Calculated properties

gadolinium oxide (Gd2O3) (space group R-3c)
functional: hybrid DFT (HSE06)
calculated band gap: 5.55 eV
observed: Gd2O3 (Ia-3): band gap 5.6 eV

GaGeAsSe (space group P63mc), start: r²SCAN
functional: GW (G₀W₀@r²SCAN)
calculated band gap: 1.38 eV

Na2HfF6 (space group P-62m)
functional: DFT (r2SCAN)
calculated band gap: 8.30 eV

grossular garnet Ca3Al2Si3O12
functional: hybrid DFT (HSE06)
calculated band gap: 7.07 eV